Task: estimate the HSE03 result for Ag1 K2 Rb3 Sb2 [R-3m].
Answer: calculated widest gap near the Fermi level 1.210 eV and calculated gap between filled and empty levels 1.210 eV

Q: What does DFT-PBEsol give for ordered Hf0.5Zr0.5CoNiZn [P-4m2]?
A: The volume is 13.3 Å³ per atom.